- rhodium (Rh) in Fm3̄m, I randomly substituted for Rh, c = 2.9/100 per lattice site, no phonons, direction-averaged: PBEsol + Kubo-Greenwood electrical resistivity in the T → 0 limit 12.8 μΩ-cm, specific residual resistivity of the defects ρ0/c 4.4 μΩ cm per % of sites